DFT results

Crystal & Space group & Functional & Bulk modulus [GPa] & observed \\
\hline
monoclinic PtMnCl6 & No. 5 & r2SCAN+U+rVV10 & 19 & - \\
scheelite-type MoSrO4 & No. 88 & r2SCAN meta-GGA & 73 & bulk modulus = 73 GPa \\